[rev-vdW-DF2//r2SCAN+rVV10] initially clean Pd(111) after adsorption of 22.9 H atoms per nm², removal of one surface atom as Pd(g), periodic surface cell, 0.79 nm² in area (remark: not checked against measurements; an upper bound; its electronic state is in doubt; r2SCAN+rVV10's magnetism here may be an artefact): minimum removal energy over the sites sampled, any ligands coming from the surface = 5.24 eV
[r2SCAN+rVV10] Al-for-B substitution in a suspended h-BN monolayer: thermodynamically stable charge state with the Fermi level at mid-gap = 0.00 e
[DFT (LDA)] lithium- and tantalum-codoped wurtzite GaN, with 12.5% and 12.5% of cation sites occupied, respectively, zero pressure, one Ga₃₆Li₆Ta₆N₄₈ SQS (remark: not checked against measurements; the gap is narrow, which makes responses unsure): piezoelectrically stiffened longitudinal sound velocity along the c axis = 5.92 km/s
[DFT-HSE06] cubic diamond (carbon), B(C)–v(C) complex, charge -1, spin 1, about C3v symmetry, nucleus: B with 3 C at 1.57 Å, part of the defect, 2.58 Å from the atom with the most spin: e²qQ/h for ¹¹B = 4.24 MHz, asymmetry parameter η = 0.00, net unpaired spin inside the atomic Voronoi polyhedron = -0.075 electrons, s contribution to the site's PAW-sphere spin magnetisation = -0.007 electrons, p contribution to the site's PAW-sphere spin magnetisation = -0.048 electrons
[ωB97X-D3(BJ)] pre-reaction complex of the gas-phase protolysis MoCl₅ + HN(CH₃)₂ → Mo(N(CH₃)₂)Cl₄ + HCl, doublet spin state: H–Cl distance (bond formed in the reaction) = 2.51 angstrom, Mayer bond order of the H–Cl bond formed in the reaction = 0.00
[optB88-vdW//rev-vdW-DF2] Mo(PhEt)2 adsorbed on Mo(110) precovered with 1.1 PhEt per nm², 1.75 nm² cell, PhEt: ethylbenzene (remark: the same calculation in rev-vdW-DF2 missed its lab check on clean surfaces): adsorption energy ΔE_ads (exothermic negative) = -1.81 eV, change in adsorption energy relative to the clean surface (positive = weaker binding) = 0.30 eV
[HSE06 on r2SCAN geometries] amorphous InZnO_x (In/Zn = 1/1), O atom (bonded to 3 In; to 3 In and 1 Zn without the defect; 1.94 Å from the defect) at an O vacancy (charge +2; the missing O was bonded to 4 In; nearest metals In at 1.8 Å, In at 2.3 Å, In at 2.7 Å, In at 2.7 Å and In at 3.4 Å) (remark: such values missed their lab check; a learned potential made the glass; the structure isn't a minimum in HSE06; includes a lasting rearrangement of the glass): C_Q(¹⁷O) = 3.22 MHz
[transition-state theory on rev-vdW-DF2//r2SCAN+rVV10] bare Ru(0001), reaction Ru(EtCp)(dmpd) → C14H19Ru* + H* (by C-H scission; Ru(EtCp)(dmpd) = (2,4-dimethylpentadienyl)(ethylcyclopentadienyl)ruthenium), 1.01 nm² cell, gas at 10 Pa (remark: this method missed its lab check on sticking probabilities; a lower path may exist; assumes that the H is carried off; crowded by its periodic images; the adsorbed molecule has a nearly broken bond): log10(net TOF / s⁻¹) at 150 °C, without competing reactions = -4.2, log10(net TOF / s⁻¹) at 250 °C, without competing reactions = -0.6, log10(net TOF / s⁻¹) at 350 °C, without competing reactions = 1.8, log10(net TOF / s⁻¹) at 450 °C, without competing reactions = 3.5